compound  system  theory  bond length from In to hydroxide [Å]  shortest bond length from In to water [Å]  longest bond length from In to water [Å]
aqueous [In(OH)2(H2O)4]⁺  octahedral, singlet  B3LYP-D4/C-PCM with no outer waters  2.051  2.307  2.321